Task: estimate the PET-MAD-S 1.6 (machine-learned potential) result for Y₄AlZn₅ (Amm2).
Answer: shear modulus (VRH average) 34.21 GPa, E_Hill 86.55 GPa, highest Gamma-point phonon wavenumber of the calculated cell 297.7 cm^-1, energy relative to the composition-weighted average of Y₂Al₃ and Y₂Zn₃ in their Cmcm forms -7.479 meV per atom, Poisson's ratio (Hill) 0.265 and speed of sound (longitudinal, polycrystalline) 4.421 km/s

Q: What does SevenNet-0 (machine-learned potential) give for Mo4Cr5 (I4/mmm)?
A: The shear modulus (VRH average) is 25.65 GPa, the E_Hill is 74.28 GPa, the stiffness matrix element C11 is 300.3 GPa, the stiffness matrix element C12 is 203.4 GPa, the stiffness matrix element C13 is 207.3 GPa and the stiffness matrix element C33 is 295.3 GPa.